Computed values

Cl3CrFTl2 in Immm, No. 71; r2SCAN meta-GGA; cell volume per atom 24.6 Å³ per atom